r2SCAN+rVV10 predicts that SiHCl3/Mo(110), clean surface (associative (non-dissociative) adsorption at 0.89 nm⁻²) (remark: at best metastable, as a reacted form is lower in r2SCAN+rVV10) has a shortest Cl(adsorbate)-Mo(surface) bond length of 2.77 Å, a largest change in Si–Cl bond distance upon adsorption of 0.018 Å and a largest change in Si–H bond distance upon adsorption of 0.003 Å.
rev-vdW-DF2 predicts that SiHCl2 on the Si-terminated tetragonal MoSi2(112) surface at an initial Mo coverage of 19.4 atoms/nm² (periodic surface cell of 1.24 square nanometres) (remark: a pose with a barely broken bond is lower; an adsorbed state may be short-lived) has a shortest adsorbate-to-substrate Cl–Mo bond distance of 2.54 Å, a shortest adsorbate-to-substrate Si–Mo bond distance of 2.42 Å, a shortest adsorbate-to-substrate H–Mo bond distance of 1.95 Å, a maximum Cl-Si bond length within the adsorbate of 2.29 Å and a length of the Si–H bond in the adsorbed state of 1.62 Å.